1. SnS₂ in P2₁/c: HSE06 calculated E_g^dir 3.07 eV [measured: SnS2 (CdI2 type (C6), P-3m1): smallest direct gap 2.88 eV (direct transition, optical absorption)]
2. Pr2HgO2 in I4/mmm: r²SCAN compression modulus 70 GPa